First-principles data

Q: What does harmonic transition-state theory on rev-vdW-DF2 give for Al(C2H5)2Cl(ads) → Al(C2H5)2(ads) + Cl(ads) on Al-terminated NiAl(100) (remark: this method missed its lab check on barriers)?
A: The log10(k_f/s⁻¹) at 200 °C is 11.2, the log10(k_f/s⁻¹) at 300 °C is 11.5, the log10(k_f/s⁻¹) at 400 °C is 11.6, the common logarithm of the rate constant of the back reaction in s⁻¹ per site, at 300 °C and unit coverages is 8.8 and the reactive sticking coefficient at 300 °C (log10) is 0.0.

Task: estimate the harmonic transition-state theory on r²SCAN+rVV10//rev-vdW-DF2 result for the reaction Hf(NH2)CpCl2* + H* → Hf(NH2)CpCl* + HCl* on Hf/N-terminated HfN(100) (remark: the same calculation in rev-vdW-DF2 missed its lab check on barriers; freeing the products takes more than this barrier; only an estimate, as no saddle converged; a reactant or product has no intact minimum).
Answer: 200 °C forward rate constant per site at unit coverages, log10(k/s⁻¹) -12.1, 300 °C forward rate constant per site at unit coverages, log10(k/s⁻¹) -7.6 and 400 °C forward rate constant per site at unit coverages, log10(k/s⁻¹) -4.4

Q: What does harmonic transition-state theory on rev-vdW-DF2 give for the reaction Ru(C6H6)(chd)* → Ru(cyclo[CCHCHCHCHCH])(chd)* + H* on Al-terminated RuAl(100) precovered with 14.9 Al per nm² (1.61 nm² cell, chd: 1,3-cyclohexadiene) (remark: this method missed its lab check on clean surfaces' barriers; the layer is metastable; may be too fast, as any rise to the separated fragments isn't counted)?
A: The log10(k_f/s⁻¹) at 200 °C is 2.4, the log10(k_f/s⁻¹) at 300 °C is 4.1, the log10(k_f/s⁻¹) at 400 °C is 5.3 and the reactive sticking coefficient at 300 °C (log10) is -6.2.

Q: What does harmonic transition-state theory on RPBE//rev-vdW-DF2 give for the reaction Al(C2H5)(hfac)* → Al(hfac)* + C2H5* on Al/Cu-terminated η2-CuAl(001) (axes b < c < a) (hfac: hexafluoroacetylacetonate)?
A: The log10(k_f/s⁻¹) at 200 °C is -5.5, the log10(k_f/s⁻¹) at 300 °C is -2.3, the log10(k_f/s⁻¹) at 400 °C is -0.1 and the common logarithm of the rate constant of the back reaction in s⁻¹ per site, at 300 °C and unit coverages is 2.9.

Q: What does harmonic transition-state theory on RPBE//rev-vdW-DF2 give for the reaction CH3OH* → CH3O* + H* on Mo(110) precovered with 2.3 (EtCp) per nm² (1.75 nm² cell) (remark: the reactant is unbound in this method, so this means little)?
A: The log10(k_f/s⁻¹) at 200 °C is 5.5, the log10(k_f/s⁻¹) at 300 °C is 6.6 and the log10(k_f/s⁻¹) at 400 °C is 7.4.

Task: estimate the harmonic transition-state theory on r²SCAN+rVV10//rev-vdW-DF2 result for the reaction Si2H6* → 2 SiH3* on Ru/Si-terminated CsCl-type RuSi(110) precovered with 7.2 Cl per nm² (in-plane cell area 0.97 nm²) (remark: the same calculation in rev-vdW-DF2 missed its lab check on clean surfaces' barriers; the surface itself rearranges; the layer rearranges into a higher form than its reference, and a lower one may exist).
Answer: log10(k_f/s⁻¹) at 200 °C 5.1, log10(k_f/s⁻¹) at 300 °C 6.4, log10(k_f/s⁻¹) at 400 °C 7.3 and common logarithm of the rate constant of the back reaction in s⁻¹ per site, at 300 °C and unit coverages 6.8

Q: What does harmonic transition-state theory on RPBE//rev-vdW-DF2 give for the reaction Rh(acac)3* → Rh(acac)2* + acac* on Al/Rh-terminated RhAl(110) (acac: acetylacetonate) (remark: the barrier may be far too high, as the path may not begin at the reactant's lowest pose; DFT didn't follow the whole path; the reactant is unbound in this method, so this means little)?
A: The log10(k_f/s⁻¹) at 200 °C is 8.6, the log10(k_f/s⁻¹) at 300 °C is 9.7 and the log10(k_f/s⁻¹) at 400 °C is 10.4.

Q: What does harmonic transition-state theory on r²SCAN+rVV10//rev-vdW-DF2 give for IrO(hfac)(ads) → Ir(hfac)(ads) + O(ads) on Ir(100) (hfac: hexafluoroacetylacetonate) (remark: the same calculation in rev-vdW-DF2 missed its lab check on barriers; the barrier may be far too high, as the path may not begin at the reactant's lowest pose)?
A: The log10(k_f/s⁻¹) at 200 °C is 5.5, the log10(k_f/s⁻¹) at 300 °C is 6.8, the log10(k_f/s⁻¹) at 400 °C is 7.6 and the common logarithm of the rate constant of the back reaction in s⁻¹ per site, at 300 °C and unit coverages is 5.6.

Q: What does harmonic transition-state theory on RPBE//rev-vdW-DF2 give for the reaction Ru(cymene)(tmm)* → Ru(tmm)* + cymene* on Ru(0001) precovered with 7.5 NH per nm² (1.59 nm² cell, cymene: p-cymene, tmm: trimethylenemethane) (remark: the layer has a lower arrangement that the search missed; the path may rise further; only an estimate, as no saddle converged; may be too fast, as any rise to the separated fragments isn't counted; the reactant is unbound in this method, so this means little)?
A: The log10(k_f/s⁻¹) at 200 °C is 5.7, the log10(k_f/s⁻¹) at 300 °C is 6.9 and the log10(k_f/s⁻¹) at 400 °C is 7.7.

Task: estimate the harmonic transition-state theory on optB88-vdW//rev-vdW-DF2 result for the H-transfer step from adsorbed PtHF5 to the Pt(111) surface, PtHF5* → PtF5* + H* (remark: the same calculation in rev-vdW-DF2 missed its lab check on barriers; the path may rise further; only an estimate, as no saddle converged; further bonds break past the saddle).
Answer: log10(k_f/s⁻¹) at 200 °C 1.3, log10(k_f/s⁻¹) at 300 °C 3.3, log10(k_f/s⁻¹) at 400 °C 4.6 and common logarithm of the rate constant of the back reaction in s⁻¹ per site, at 300 °C and unit coverages 1.5

Task: estimate the harmonic transition-state theory on r²SCAN+rVV10//rev-vdW-DF2 result for the reaction TiCpCl3* → TiCpCl2* + Cl* on Si-terminated C49-TiSi2(021) (axes a < c < b) (remark: the same calculation in rev-vdW-DF2 missed its lab check on barriers; an adsorbed state has a lower form, perhaps behind a barrier; DFT didn't follow the whole path).
Answer: log10(k_f/s⁻¹) at 200 °C 10.2, log10(k_f/s⁻¹) at 300 °C 10.6 and log10(k_f/s⁻¹) at 400 °C 10.8

Task: estimate the harmonic transition-state theory on rev-vdW-DF2 result for CH2C(CH)N(ads) → CHC(CH)N(ads) + H(ads) on CoSi2(110) with mixed Co/Si termination (remark: this method missed its lab check on barriers).
Answer: log10(k_f/s⁻¹) at 200 °C 7.8, log10(k_f/s⁻¹) at 300 °C 8.8, log10(k_f/s⁻¹) at 400 °C 9.5 and common logarithm of the rate constant of the back reaction in s⁻¹ per site, at 300 °C and unit coverages 10.5

Q: What does harmonic transition-state theory on r²SCAN+rVV10//rev-vdW-DF2 give for the surface reaction WCl5_ad → WCl4_ad + Cl_ad on Si-terminated WSi2(112) (tetragonal phase) in the presence of 18.5 coadsorbed W per nm² (in-plane cell area 1.24 nm²) (remark: the same calculation in rev-vdW-DF2 missed its lab check on clean surfaces' barriers; an adsorbed state may be short-lived; it may split as it lands; the layer is metastable; the saddle is mainly another motion than the bond's breaking; may be too fast, as any rise to the separated fragments isn't counted; further bonds break past the saddle)?
A: The log10(k_f/s⁻¹) at 200 °C is 12.1, the log10(k_f/s⁻¹) at 300 °C is 12.2 and the log10(k_f/s⁻¹) at 400 °C is 12.3.

Task: estimate the harmonic transition-state theory on RPBE//rev-vdW-DF2 result for the reaction hfac* + NH3* → Hhfac* + NH2* on Rh(100) (Hhfac: hexafluoroacetylacetone (enol), hfac: hexafluoroacetylacetonate) (remark: a lower minimum lies just before the saddle).
Answer: 200 °C forward rate constant per site at unit coverages, log10(k/s⁻¹) 2.6, 300 °C forward rate constant per site at unit coverages, log10(k/s⁻¹) 4.1 and 400 °C forward rate constant per site at unit coverages, log10(k/s⁻¹) 5.1

Task: estimate the harmonic transition-state theory on rev-vdW-DF2 result for CH2CH(ads) → C2H2(ads) + H(ads) on Al-terminated Ni2Al3(10-11) (remark: this method missed its lab check on barriers).
Answer: log10(k_f/s⁻¹) at 200 °C 7.2, log10(k_f/s⁻¹) at 300 °C 8.3, log10(k_f/s⁻¹) at 400 °C 9.0 and common logarithm of the rate constant of the back reaction in s⁻¹ per site, at 300 °C and unit coverages 4.3

Task: estimate the harmonic transition-state theory on optB88-vdW//rev-vdW-DF2 result for the reaction ZrCpCl3* + Si* → ZrCpCl2* + SiCl* on Si-terminated ZrSi2(021) (axes c < a < b) (remark: the same calculation in rev-vdW-DF2 missed its lab check on barriers).
Answer: 200 °C forward rate constant per site at unit coverages, log10(k/s⁻¹) 5.4, 300 °C forward rate constant per site at unit coverages, log10(k/s⁻¹) 6.6, 400 °C forward rate constant per site at unit coverages, log10(k/s⁻¹) 7.5 and common logarithm of the rate constant of the back reaction in s⁻¹ per site, at 300 °C and unit coverages 2.5